DFT results

compound  symmetry  system  functional  remark  effective mass of electrons [m_e]
O4SiTi  P2  -  GGA-PBEsol  doubtful  5.18
MoSe8W3  Pmm2  +3.6% uniaxial strain along [010]  GGA-PBE  doubtful  0.78
O6Sc2SrTi  R32  -  r²SCAN  -  1.21
AlCu2O4Sc  C2/m  -  PBE+U  -  0.58
Ge2SSe  P2_1/m  -  rev-vdW-DF2  -  0.26
In2Ga2AlP5  R3m  -3.6% biaxial strain in the (0001) plane, other dimensions held  GGA-PBEsol  -  0.35
rutile-type F2V  -  -  PBE+U  -  0.54
Ge3O8Si  Immm  -3% biaxial strain in the (001) plane  GLLB-SC  -  0.35
CsNiCl3-type Br3CdCs  -  -0.5% uniaxial strain along [0001]  r²SCAN  -  0.33
Ca2HfSnO6  Pmm2  -  RPBE  -  0.39
Al2HfO6Pb  R32  -  GGA-PBE  -  0.89
H2Mg2O5Si  Imm2  -1% biaxial strain in the (001) plane  r²SCAN  -  0.47
O4PbSn3  Cm  at 0.5 GPa  GLLB-SC  -  0.33
Sr2ScNbO6  Pmm2  -  rSCAN  -  0.98
Pb8S6SeTe  R-3m  -0.5% uniaxial strain along [0001]  SCAN  -  0.16
C5Si4Sn  R3m  +0.75% shear strain between [1-100] and [0001]  GFN1-xTB (tight binding)  -  0.67
BrCl5CsGa2Rb  Imm2  -  GGA-PBEsol  doubtful  0.30
Al7As2P4Sb  Cm  -  GGA-PBEsol  doubtful  0.32
HfO8Zr3  P1  -  GGA-PBE  -  1.48
Ge2N4Si  Cc  -1% biaxial strain in the (001) plane  PBE+D3  -  0.31
Br2Li4S2Sr  P4/mmm  -  PW91  -  0.66
ScAlO3  C2/c  -  r²SCAN  -  2.60
MgSn5O6  P4mm  -  rev-vdW-DF2  -  0.40
Al4GaInN6  P3m1  +3% biaxial strain in the (10-10) plane  DFT-LDA  -  0.29